{"formula": "TiClF3···AlCl2F product complex formed by gas-phase ligand exchange between TiF4 and AlCl3", "case": "spin multiplicity 1", "xc": "r2SCAN-D4//ωB97X-D3(BJ)", "remark": "not checked against measurements", "enthalpy relative to the separated reactants at 298 K [kJ mol⁻¹]": -113.6}
{"formula": "clean molybdenum (110) versus OH-terminated amorphous SiO2 (4.1 OH/nm²)", "case": "initial uptake of triisobutylaluminium with no inhibitor, partial pressure of the precursor: 10 Pa", "xc": "transition-state theory on r2SCAN+rVV10 (no better than guessing on published processes)", "remark": "this method missed its lab check on sticking probabilities; first steps on ideal surfaces, not a film's selectivity; one patch of a glass that a learned potential made; the slab has a lower form; this approach missed its lab check on selectivity; uptake on Mo(110) may be too high", "log10 of the uptake rate ratio of Mo(110) to SiO2 at 150 °C": 0.0, "log10 of the uptake rate ratio of Mo(110) to SiO2 at 250 °C": 0.0, "log10 of the uptake rate ratio of Mo(110) to SiO2 at 350 °C": 0.0}
{"formula": "the gas-phase reaction PMe2Br → PMe2 + Br", "xc": "a collision-limit estimate on ωB97M(2)//PBE0-D3(BJ)", "remark": "not checked against measurements", "log10(k∞,max/s⁻¹) at 200 °C": -16.0, "log10(k∞,max/s⁻¹) at 300 °C": -10.3, "log10(k∞,max/s⁻¹) at 400 °C": -6.4}
{"formula": "free-standing (110) slab of polar orthorhombic (Pca21) Hf0.5Zr0.5O2 with 8 cation layers", "case": "4 H2O adsorbed for every 37 Å² of each face, alternately stacked Hf and Zr planes, polar direction parallel to c", "xc": "one-shot HSE06 on r2SCAN+rVV10 orbitals and geometries", "remark": "this method missed its lab check; some molecules are loosely bound and turn easily; sensitive to the arrangement of H; the k-mesh can miss a band edge", "ionisation energy from the bulk band edge (mean of both faces) [eV]": 7.54}
{"formula": "Ru (0001), bare", "case": "reaction [CHO2]* + Hf(NMe2)4 → NMe2* + [CHO2]Hf(NMe2)3* (Hf(NMe2)4 = tetrakis(dimethylamido)hafnium) at a full inhibitor layer of HCOOH (bound by HCOOH → CHO2* + ½ H2; 7.6 per nm²), less one molecule per cell,, supercell area 1.57 nm², p_gas = 10 Pa", "xc": "transition-state theory on optB88-vdW//r2SCAN+rVV10", "remark": "not checked against measurements; from a constrained structure, not a true saddle; the product can fall back, so it assumes a further step that takes 1 s; with estimated vibrations", "log10 of the net rate per site in s⁻¹ at 150 °C, ignoring competing reactions": -12.0, "log10 of the net rate per site in s⁻¹ at 250 °C, ignoring competing reactions": -11.1, "log10 of the net rate per site in s⁻¹ at 350 °C, ignoring competing reactions": -11.5}
{"formula": "gaseous ZnMe(iBu)", "case": "name: isobutyl(methyl)zinc", "xc": "ωB97X-D3(BJ)", "shortest centre–ligand Zn–C bond distance [Å]": 1.946, "longest Zn–C distance from the central atom to a ligand [Å]": 1.957, "angle C-Zn-C [degrees]": 180}
{"formula": "gas-phase reaction Cu(thd)2 → Cu(thd) + thd", "case": "thd: 2,2,6,6-tetramethyl-3,5-heptanedionato", "xc": "a collision-limit estimate on r2SCAN-D4//PBE0-D3(BJ)", "remark": "not checked against measurements", "log10(k∞,max/s⁻¹) at 200 °C": -16.8, "log10(k∞,max/s⁻¹) at 300 °C": -10.0, "log10(k∞,max/s⁻¹) at 400 °C": -5.3}
{"formula": "otherwise H-passivated (110) surface of Si", "case": "band of the bend of SiH bonded to three Si (the higher in wavenumber of 2 such; 2 modes per cell) at the reacting site after the step Si2H6(g) → SiH3* + SiH3* (at two bonded surface atoms (bare Ge and bare Ge)), A_cell = 1.3 nm²", "xc": "r2SCAN+rVV10", "remark": "the product may have lower forms", "intensity-weighted band center in the harmonic approximation [cm-1]": 654, "harmonic wavenumber with deuterium substituted for hydrogen [cm-1]": 481}
{"formula": "ZnO (P63mc) with Ti on 6.25% of the Zn sites (2.6×10²¹ cm⁻³)", "case": "periodic array of neutral dopants, at the undoped r2SCAN lattice, no spin-orbit coupling", "xc": "r2SCAN", "remark": "not checked against measurements", "scattering potential of the dopant for conduction electrons (product of cell volume and r.m.s. matrix element, wave vector change 0.60 Å⁻¹, 1.05 eV from the band edge) [eV Å³]": 21}
{"formula": "a-InGaZnO (In:Ga:Zn = 1:3:2)", "case": "O atom (bonded to 1 In and 2 Ga; 3.23 Å from the defect) at an O vacancy holding one H (charge -1; as H on metal; the missing O was bonded to 1 In and 2 Ga; nearest metals Ga at 1.5 Å, Ga at 1.7 Å, In at 2.7 Å, Zn at 3.1 Å and In at 3.5 Å)", "xc": "r2SCAN", "remark": "such values missed their lab check; a learned potential made the glass; metals trap two of the electrons, and in HSE06 such forms are almost never as stable as charge +1", "electric quadrupole coupling constant C_Q of the O-17 nucleus [MHz]": 6.08, "electric-field-gradient (EFG) asymmetry η": 0.24}
{"formula": "CO-covered Ni/Si-terminated NiSi(111)", "case": "lateral cell area: 1.16 nm²", "xc": "rev-vdW-DF2", "remark": "not checked against measurements; a forced packing, past saturation", "integral adsorption energy per adsorbate at 11.2 nm⁻² (negative if bound) [eV]": -0.76}
{"formula": "tetragonal (P42/nmc) ZrO2 co-doped with Gd on 6.25% and Sc on 6.25% of the cation sites, with compensating vacancies on 3.12% of the O sites", "case": "unstressed, disorder represented by a single Zr28Gd2Sc2O62 quasirandom cell", "xc": "HSE06 on r2SCAN+rVV10 geometries", "remark": "the same calculation in r2SCAN+rVV10 missed its lab check; a more distorted form of the stress-free polar phase is lower", "relative energy with respect to the ferroelectric Pca2_1 phase [meV per formula unit]": -14.5}
{"formula": "amorphous SiO2 with 4.1 OH per nm²", "case": "reaction C5H9O2* + H* → tBuCOOH at a full inhibitor layer of pivalic acid (bound by tBuCOOH + OH* → C5H9O2* + H2O; 2.8 per nm²), 1.45 nm² cell", "xc": "ωB97M-V//r2SCAN+rVV10", "remark": "r2SCAN+rVV10 missed its lab check on layers' densities and losses; an approximate top, which may be no true saddle; an unconfirmed saddle; one patch of a glass that a learned potential made; the saddle covers only part of the step; the slab has a lower form", "energy barrier [eV]": 1.27}
{"formula": "first transition state in the aqueous cleavage of the Ge-S bond of Ge(OH)3-SGeH3 (a cluster model of sulfur-passivated germanium) by HF with H3O⁺", "case": "3 further explicit waters, etchant at 1 mol/L, its parts already together, associative path; at this point: Ge-F forms and H transfer", "xc": "ωB97M-V/SMD//B3LYP-D4", "Wiberg bond order (WBO) of the germanium–sulfur bond to the leaving group": 0.98, "charge of the central Ge in Knizia's intrinsic atomic orbital scheme [e]": 1.50, "q_IAO(leaving S) [e]": -0.43, "Ge-F Wiberg bond order (forming bond)": 0.20}
{"formula": "Hf0.5Zr0.5O2:(Y,Ta) in the polar Pca2₁ phase, on 3.12% and 3.12% of cation sites respectively", "case": "unstressed, disorder represented by a single Hf15Zr15YTaO64 quasirandom cell", "xc": "LDA", "direction-averaged clamped-strain static permittivity": 23.0, "κ along the long axis a (static, fixed strain)": 20.3, "κ along b (static, fixed strain)": 25.3, "static k value along the polar c axis at fixed strain": 23.2}
{"formula": "As-site-doped GaAs (F-43m) with 3.4×10²⁰ C atoms per cm³ (1.56% of that sublattice)", "case": "periodic charge-neutral doping, pristine r2SCAN lattice constants, SOC not included", "xc": "r2SCAN", "remark": "the same calculation in HSE06 missed its lab check", "theoretical change in the gap between the host-like VBM and CBM on doping [eV]": -0.081}